First-principles data

platinum palladium silicide (Pt3Pd5Si8) (Cm, no. 8) | DFT (PBE) | average Pd-site bond length (first coordination sphere) 2.666 Å